Computed values

According to PET-OMat-S (machine-learned potential), VNiPtSi3 (I212121) has a bulk modulus of 157 GPa.
According to PBEsol, CoPSe (No. 61) has a bulk modulus of 154 GPa.
At the PET-MAD-S 1.6 (machine-learned potential) level, CuZn₈ (No. 139) shows a bulk modulus of 83 GPa.
According to MACE-MPA-0 (machine-learned potential), Ta₂V₂Cr₃W₅Mo₄ (No. 121) has a bulk modulus of 309 GPa.